| crystal | space group | theory | remark | result |
|---|---|---|---|---|
| InNiSn | No. 216 | HSEsol | - | C44 45.50 GPa; Poisson's ratio (Voigt–Reuss–Hill average) 0.299; longitudinal wave velocity of the polycrystalline aggregate 4.453 km s⁻¹; shear sound speed (polycrystalline) 2.382 km s⁻¹; Debye temperature from elastic wave velocities 297.8 K |
| In2Al5P3Bi4 | No. 160 | DFT-PBEsol | - | C44 19.15 GPa; Poisson's ratio (Voigt–Reuss–Hill average) 0.310; longitudinal wave velocity of the polycrystalline aggregate 3.842 km s⁻¹; shear sound speed (polycrystalline) 2.016 km s⁻¹; Debye temperature from elastic wave velocities 220.8 K |
| Mg3Zn2O5 | No. 166 | rigid-ion Morse (force field) | - | C44 101.8 GPa; Poisson's ratio (Voigt–Reuss–Hill average) 0.251; longitudinal wave velocity of the polycrystalline aggregate 7.929 km s⁻¹; shear sound speed (polycrystalline) 4.571 km s⁻¹; Debye temperature from elastic wave velocities 717.6 K |
| V3Mo3Al2C4 | P-3m1 | PET-OMat-S (machine-learned potential) | - | C44 134.2 GPa; Poisson's ratio (Voigt–Reuss–Hill average) 0.258; longitudinal wave velocity of the polycrystalline aggregate 7.428 km s⁻¹; shear sound speed (polycrystalline) 4.244 km s⁻¹; Debye temperature from elastic wave velocities 617.0 K |
| K4Sr4AsPBi2 | No. 107 | MACE-MPA-0+D3(BJ) (machine-learned potential) | - | C44 4.22 GPa; Poisson's ratio (Voigt–Reuss–Hill average) 0.319; longitudinal wave velocity of the polycrystalline aggregate 2.775 km s⁻¹; shear sound speed (polycrystalline) 1.431 km s⁻¹; Debye temperature from elastic wave velocities 141.7 K |
| Cu5SnSb | No. 123 | PET-OMat-S (machine-learned potential) | - | C44 35.92 GPa; Poisson's ratio (Voigt–Reuss–Hill average) 0.385; longitudinal wave velocity of the polycrystalline aggregate 3.864 km s⁻¹; shear sound speed (polycrystalline) 1.669 km s⁻¹; Debye temperature from elastic wave velocities 222.2 K |
| TaVN2 | No. 174 | PET-OMat-S (machine-learned potential) | - | C44 175.4 GPa; Poisson's ratio (Voigt–Reuss–Hill average) 0.273; longitudinal wave velocity of the polycrystalline aggregate 7.127 km s⁻¹; shear sound speed (polycrystalline) 3.983 km s⁻¹; Debye temperature from elastic wave velocities 601.1 K |
| CrZnAl2 | No. 119 | PET-OMat-S (machine-learned potential) | - | C44 101.0 GPa; Poisson's ratio (Voigt–Reuss–Hill average) 0.299; longitudinal wave velocity of the polycrystalline aggregate 6.517 km s⁻¹; shear sound speed (polycrystalline) 3.487 km s⁻¹; Debye temperature from elastic wave velocities 483.1 K |
| ZrSnTe | P4/nmm | PET-OMAD-S (machine-learned potential) | - | C44 49.21 GPa; Poisson's ratio (Voigt–Reuss–Hill average) 0.258; longitudinal wave velocity of the polycrystalline aggregate 4.433 km s⁻¹; shear sound speed (polycrystalline) 2.531 km s⁻¹; Debye temperature from elastic wave velocities 291.8 K |
| CaZn7O8 | No. 156 | SevenNet-l3i5 (machine-learned potential) | - | C44 32.12 GPa; Poisson's ratio (Voigt–Reuss–Hill average) 0.373; longitudinal wave velocity of the polycrystalline aggregate 5.717 km s⁻¹; shear sound speed (polycrystalline) 2.576 km s⁻¹; Debye temperature from elastic wave velocities 367.8 K |
| Cd2Zn3Te5 | No. 119 | bond-order (force field) | - | C44 28.08 GPa; Poisson's ratio (Voigt–Reuss–Hill average) 0.314; longitudinal wave velocity of the polycrystalline aggregate 3.508 km s⁻¹; shear sound speed (polycrystalline) 1.827 km s⁻¹; Debye temperature from elastic wave velocities 195.9 K |
| WRh3 | No. 221 | vdW-DF3-opt2 | - | C44 198.0 GPa; Poisson's ratio (Voigt–Reuss–Hill average) 0.267; longitudinal wave velocity of the polycrystalline aggregate 6.036 km s⁻¹; shear sound speed (polycrystalline) 3.402 km s⁻¹; Debye temperature from elastic wave velocities 465.9 K |
| LaScO2S | P4mm | PET-OMat-S (machine-learned potential) | - | C44 20.54 GPa; Poisson's ratio (Voigt–Reuss–Hill average) 0.323; longitudinal wave velocity of the polycrystalline aggregate 5.589 km s⁻¹; shear sound speed (polycrystalline) 2.857 km s⁻¹; Debye temperature from elastic wave velocities 359.8 K |
| AlB2-type ScZn2 | - | PET-MAD-S 1.6 (machine-learned potential) | - | C44 39.80 GPa; Poisson's ratio (Voigt–Reuss–Hill average) 0.243; longitudinal wave velocity of the polycrystalline aggregate 4.904 km s⁻¹; shear sound speed (polycrystalline) 2.857 km s⁻¹; Debye temperature from elastic wave velocities 366.4 K |
| Y4MgZn | No. 123 | SevenNet-0 (machine-learned potential) | - | C44 10.27 GPa; Poisson's ratio (Voigt–Reuss–Hill average) 0.407; longitudinal wave velocity of the polycrystalline aggregate 3.744 km s⁻¹; shear sound speed (polycrystalline) 1.484 km s⁻¹; Debye temperature from elastic wave velocities 165.3 K |
| SrCa3Zn2 | No. 99 | PET-OMat-S (machine-learned potential) | - | C44 15.27 GPa; Poisson's ratio (Voigt–Reuss–Hill average) 0.231; longitudinal wave velocity of the polycrystalline aggregate 3.745 km s⁻¹; shear sound speed (polycrystalline) 2.216 km s⁻¹; Debye temperature from elastic wave velocities 229.7 K |
| TaV2MoO6 | R3 | DFT-PBEsol | doubtful: it relaxed to a cell whose proportions differ from the given one's by over 8% | C44 155.0 GPa; largest atomic spin magnetic moment 1.540 Bohr magnetons; Poisson's ratio (Voigt–Reuss–Hill average) 0.371; longitudinal wave velocity of the polycrystalline aggregate 6.241 km s⁻¹; shear sound speed (polycrystalline) 2.827 km s⁻¹; Debye temperature from elastic wave velocities 435.1 K |
| DyPtSi3 | No. 107 | MACE-MPA-0 (machine-learned potential) | - | C44 57.81 GPa; Poisson's ratio (Voigt–Reuss–Hill average) 0.340; longitudinal wave velocity of the polycrystalline aggregate 4.843 km s⁻¹; shear sound speed (polycrystalline) 2.383 km s⁻¹; Debye temperature from elastic wave velocities 306.6 K |
| Na2HfWO6 | No. 148 | MACE-MPA-0 (machine-learned potential) | - | C44 10.90 GPa; Poisson's ratio (Voigt–Reuss–Hill average) 0.378; longitudinal wave velocity of the polycrystalline aggregate 5.006 km s⁻¹; shear sound speed (polycrystalline) 2.219 km s⁻¹; Debye temperature from elastic wave velocities 321.6 K |
| La2CN2O2 | P-3m1 | PET-MAD-S 1.6 (machine-learned potential) | - | C44 8.36 GPa; Poisson's ratio (Voigt–Reuss–Hill average) 0.405 |
| Rb2Cs2HgP2 | R-3m | PET-MAD-S 1.6+D3(BJ) (machine-learned potential) | - | C44 6.24 GPa; Poisson's ratio (Voigt–Reuss–Hill average) 0.282; longitudinal wave velocity of the polycrystalline aggregate 2.517 km s⁻¹; shear sound speed (polycrystalline) 1.386 km s⁻¹; Debye temperature from elastic wave velocities 133.1 K |
| TiFe2Pb | No. 225 | DFT (LDA) | - | C44 96.15 GPa; Poisson's ratio (Voigt–Reuss–Hill average) 0.303; longitudinal wave velocity of the polycrystalline aggregate 5.415 km s⁻¹; shear sound speed (polycrystalline) 2.880 km s⁻¹; Debye temperature from elastic wave velocities 402.8 K |
| BAl3P3As | P3m1 | GFN1-xTB (tight binding) | - | C44 30.34 GPa; Poisson's ratio (Voigt–Reuss–Hill average) 0.316; empirical-model Hv 5.334 GPa; longitudinal wave velocity of the polycrystalline aggregate 6.835 km s⁻¹; shear sound speed (polycrystalline) 3.542 km s⁻¹; Debye temperature from elastic wave velocities 441.3 K |
| MgZrRuRh | F-43m | hybrid DFT (HSE06) | - | C44 72.54 GPa; Poisson's ratio (Voigt–Reuss–Hill average) 0.296; longitudinal wave velocity of the polycrystalline aggregate 5.697 km s⁻¹; shear sound speed (polycrystalline) 3.065 km s⁻¹; Debye temperature from elastic wave velocities 405.0 K |
| Sc4TiC4 | No. 87 | MACE-MPA-0 (machine-learned potential) | - | C44 73.42 GPa; Poisson's ratio (Voigt–Reuss–Hill average) 0.238; longitudinal wave velocity of the polycrystalline aggregate 8.098 km s⁻¹; shear sound speed (polycrystalline) 4.749 km s⁻¹; Debye temperature from elastic wave velocities 654.4 K |
| FeMn2Pt | No. 123 | PET-OMat-S (machine-learned potential) | - | C44 102.3 GPa; Poisson's ratio (Voigt–Reuss–Hill average) 0.199; longitudinal wave velocity of the polycrystalline aggregate 4.273 km s⁻¹; shear sound speed (polycrystalline) 2.619 km s⁻¹; Debye temperature from elastic wave velocities 366.7 K |
| HfNb2MoO6 | No. 146 | PET-OMat-S (machine-learned potential) | doubtful: it relaxed to a cell whose proportions differ from the given one's by over 8% | C44 73.20 GPa; Poisson's ratio (Voigt–Reuss–Hill average) 0.434; longitudinal wave velocity of the polycrystalline aggregate 5.307 km s⁻¹; shear sound speed (polycrystalline) 1.817 km s⁻¹; Debye temperature from elastic wave velocities 265.7 K |
| NaCaP | No. 189 | PET-MAD-S 1.6+D3(BJ) (machine-learned potential) | - | C44 40.99 GPa; Poisson's ratio (Voigt–Reuss–Hill average) 0.194; longitudinal wave velocity of the polycrystalline aggregate 6.457 km s⁻¹; shear sound speed (polycrystalline) 3.978 km s⁻¹; Debye temperature from elastic wave velocities 466.5 K |
| Rb4SSe | No. 123 | PET-MAD-S 1.6+D3(BJ) (machine-learned potential) | - | C44 5.92 GPa; Poisson's ratio (Voigt–Reuss–Hill average) 0.318; longitudinal wave velocity of the polycrystalline aggregate 2.927 km s⁻¹; shear sound speed (polycrystalline) 1.512 km s⁻¹; Debye temperature from elastic wave velocities 147.4 K |
| SrMgZn2Ga2 | No. 164 | PET-OMAD-S (machine-learned potential) | - | C44 22.87 GPa; Poisson's ratio (Voigt–Reuss–Hill average) 0.255; longitudinal wave velocity of the polycrystalline aggregate 4.074 km s⁻¹; shear sound speed (polycrystalline) 2.336 km s⁻¹; Debye temperature from elastic wave velocities 283.6 K |
| In2GaAsSb2 | No. 156 | DFT-PBEsol | - | C44 21.85 GPa; Poisson's ratio (Voigt–Reuss–Hill average) 0.288; empirical-model Hv 3.642 GPa; longitudinal wave velocity of the polycrystalline aggregate 3.799 km s⁻¹; shear sound speed (polycrystalline) 2.072 km s⁻¹; Debye temperature from elastic wave velocities 220.4 K |
| Zn3Mg2STe4 | No. 160 | SevenNet-l3i5 (machine-learned potential) | - | C44 15.43 GPa; Poisson's ratio (Voigt–Reuss–Hill average) 0.330; longitudinal wave velocity of the polycrystalline aggregate 3.747 km s⁻¹; shear sound speed (polycrystalline) 1.888 km s⁻¹; Debye temperature from elastic wave velocities 203.9 K |